First-principles data

amorphous-phase SiO2, one Cl2 molecule, diffusion bottleneck of a single cell, in an Si9O9 ring, centered 2.13 Å from the closest atom of the guest-free glass, closest contact d(Cl–O) = 2.70 Å by r2SCAN+rVV10 (remark: a learned potential made the glass) -> length of the hop over the barrier 3.0 Å, largest net move of an atom of the glass in the hop over the barrier 0.5 Å, barrier of that single hop from its shallower side (at coarser settings) 0.14 eV, barrier of that single hop from its deeper side (at coarser settings) 1.08 eV